Computed values

formula, space group, theory, result
CaInF3, R3m, r²SCAN, electron density-of-states effective mass 1.2 m0; effective density of states in the conduction band at 300 K 3.2e+19 cm^-3; E_CB2 − E_CB1 2.33 eV; hole mass 2.0 m0; hole DOS mass m_dh 4.5 m0; hole effective density of states (Nv) at 300 K 2.4e+20 cm^-3
CaNb2O(P4O13)(P2O7), C2/m, r²SCAN, electron density-of-states effective mass 4.9 m0; effective density of states in the conduction band at 300 K 2.8e+20 cm^-3; E_CB2 − E_CB1 0.37 eV; hole mass 4.5 m0; hole DOS mass m_dh 7.3 m0; hole effective density of states (Nv) at 300 K 4.9e+20 cm^-3
BaGeReO6, P312, r²SCAN, electron density-of-states effective mass 7.4 m0; effective density of states in the conduction band at 300 K 5.1e+20 cm^-3; energy of the next same-spin conduction band above the lowest conduction band 0.09 eV; hole mass 3.2 m0; hole DOS mass m_dh 3.6 m0; hole effective density of states (Nv) at 300 K 1.7e+20 cm^-3
Rb3Tl3CrBr8, C2/m, r2SCAN+U+rVV10, electron density-of-states effective mass 3.8 m0; effective density of states in the conduction band at 300 K 1.8e+20 cm^-3; energy of the next same-spin conduction band above the lowest conduction band 1.25 eV; absolute energy difference between the majority- and minority-spin conduction band edges 1.30 eV; hole mass 14 m0; hole DOS mass m_dh 5.3 m0